DFT results

We ran r2SCAN+rVV10 on RaCe2S3 in P-3m1 and found that its density of states at the Fermi energy including spin-orbit interaction is 0.57 per eV per atom.